DFT results

## SbSO (space group I4/mmm), +2% uniaxial strain along [110]
HISS results
strain energy: 4.552 meV/atom
uniaxial stress (tension positive): 4.216 GPa

## RaAlInTe4 (space group I222), uniaxial [100] strain of +2.4%, laterally clamped
DFT (PBEsol) results
strain energy: 3.407 meV/atom
uniaxial stress (tension positive): 1.230 GPa

## delafossite AgInO2 (space group R-3m), uniaxial [11-20] strain of -3%, laterally clamped
WC results
strain energy: 7.145 meV/atom
uniaxial stress (tension positive): -5.277 GPa

## Na3AuO (space group Pm-3m), +3% (001) biaxial strain
MACE-MPA-0 (machine-learned potential) results
strain energy: 7.885 meV/atom
direction-averaged in-plane stress σ_ip (positive for tension): 1.971 GPa

## ordered SnS0.25Se0.75 (space group R-3m), uniaxial [1-100] strain of -3.6%, laterally clamped
hybrid DFT (HSE06) results
strain energy: 10.88 meV/atom
uniaxial stress (tension positive): -3.790 GPa

## ordered Mg0.5Zn0.5O (space group R-3m), under uniaxial strain of +1.6% in the [0001] direction
DFT (PBEsol) results
strain energy: 1.818 meV/atom
uniaxial stress (tension positive): 4.420 GPa

## B1 CaO, -3% (111) biaxial strain
PET-OMAD-S (machine-learned potential) results
strain energy: 18.75 meV/atom
direction-averaged in-plane stress σ_ip (positive for tension): -7.725 GPa

## kotulskite (PdTe) (space group P63/mmc), -2.25% uniaxial strain along [0001]
PET-OMat-S (machine-learned potential) results
strain energy: 3.286 meV/atom
uniaxial stress (tension positive): -2.193 GPa

## RbHgScF6 (space group P312), under uniaxial strain of -1.2% in the [11-20] direction
DFT (r2SCAN) results
strain energy: 0.197 meV/atom
uniaxial stress (tension positive): -0.266 GPa

## CaAg2GeS4 (space group I222), under uniaxial strain of +1.5% in the [100] direction
MS0 results
strain energy: 1.203 meV/atom
uniaxial stress (tension positive): 1.048 GPa

## HfSeTe (space group P3m1), +2% (0001) biaxial strain
r2SCAN+D3(BJ) results
strain energy: 7.615 meV/atom
direction-averaged in-plane stress σ_ip (positive for tension): 2.202 GPa

## ordered Mg0.6Zn0.4Se (space group I-4m2), under uniaxial strain of +2% in the [110] direction
TM results
strain energy: 0.951 meV/atom
uniaxial stress (tension positive): 0.674 GPa

## BaZrAsPO8 (space group Cm), -2.4% biaxial strain in the (001) plane, other dimensions held
DFT (PBEsol) results
strain energy: 8.814 meV/atom
direction-averaged in-plane stress σ_ip (positive for tension): -3.956 GPa

## CaHOF (space group R3m), -0.8% (0001) biaxial strain
vdW-DF3-opt2 results
strain energy: 0.762 meV/atom
direction-averaged in-plane stress σ_ip (positive for tension): -1.033 GPa

## GaAlSeS (space group P3m1), -3% biaxial strain in (0001), no Poisson relaxation
rev-vdW-DF2 results
strain energy: 18.41 meV/atom
direction-averaged in-plane stress σ_ip (positive for tension): -4.315 GPa

## 1T-PtS2 (space group P-3m1), -3% (10-10) biaxial strain
DFT-LDA results
strain energy: 15.91 meV/atom
direction-averaged in-plane stress σ_ip (positive for tension): -5.186 GPa

## Ca2AuCuP2 (space group P-6m2), +1% biaxial strain in the (10-10) plane
SevenNet-0 (machine-learned potential) results
strain energy: 1.047 meV/atom
direction-averaged in-plane stress σ_ip (positive for tension): 0.827 GPa

## Cu6SnWSe4S4 (space group Imm2), +2.4% (010) biaxial strain
DFT (r2SCAN) results
strain energy: 7.316 meV/atom
direction-averaged in-plane stress σ_ip (positive for tension): 2.284 GPa

## Au3Ag2 (space group C2/m), +2.4% biaxial strain in (001), no Poisson relaxation
SevenNet-l3i5 (machine-learned potential) results
strain energy: 14.71 meV/atom
direction-averaged in-plane stress σ_ip (positive for tension): 5.064 GPa

## Zr2N2Se (space group P6_3/mmc), +1% biaxial strain in (0001), no Poisson relaxation
PET-OMAD-S+D3(BJ) (machine-learned potential) results
strain energy: 3.602 meV/atom
direction-averaged in-plane stress σ_ip (positive for tension): 3.909 GPa

## B20 CoSi (space group P213), +3% uniaxial strain along [111]
MACE-MPA-0 (machine-learned potential) results
strain energy: 9.703 meV/atom
uniaxial stress (tension positive): 9.388 GPa

## Cs2OsO2F4 (space group C2/m), under uniaxial strain of +1.2% in the [001] direction
SevenNet-l3i5 (machine-learned potential) results
strain energy: 0.132 meV/atom
uniaxial stress (tension positive): 0.172 GPa

## Mg2ZnO3 (space group P4/nmm), under uniaxial strain of +3% in the [100] direction
PET-OMat-S (machine-learned potential) results
strain energy: 6.257 meV/atom
uniaxial stress (tension positive): 6.708 GPa

## Mg3N2 (space group P6_3/mmc), -2.25% biaxial strain in (0001), no Poisson relaxation
SG4 results
strain energy: 13.16 meV/atom
direction-averaged in-plane stress σ_ip (positive for tension): -7.775 GPa